Within transition-state theory on HSE06-D3(BJ)//r²SCAN+rVV10, the reaction O-Si(OMe)3* + H2O → O-Si(OH)(OMe)2* + MeOH (co-reactant's ligand exchange; following O-H* + Si(OMe)4 → O-Si(OMe)3* + MeOH; the grafted Si is bonded to one O of the surface) on α-cristobalite SiO2(101) with 4.9 single silanols per nm² (1.63 nm² cell) (remark: r2SCAN+rVV10 missed its lab check on barriers; a higher saddle may lie on the way) is found to have a log10 of the rate constant of crossing the barrier in s⁻¹ (from the adsorbed state, 300 °C) of -0.2 and a log10 of the rate constant of crossing the barrier in s⁻¹ (from the adsorbed state, 400 °C) of 1.4.